First-principles data

cubic GaAl3P4 (P-43m, no. 215), interstitial zinc atom, chemically ordered alloy
functional: r2SCAN
remark: the guest may have taken a host atom's site
d_min(Zn–P), q = 0: 2.23 Å